{"formula": "a bilayer of α-In2Se3-type Ga2Se3 (fourfold side down) midway between AbBcA BaAcB and AbBcA CbBaC stacking", "case": "sites lettered from the bottom, anions in capitals", "xc": "optB86b-vdW", "remark": "not checked against measurements; rough, as the gap is nearly or fully closed; sensitive to the choice of valence shells", "energy relative to AbBcA BaAcB stacking [meV per unit cell]": 17.03, "interlayer separation measured between the facing planes of atoms [angstrom]": 3.284}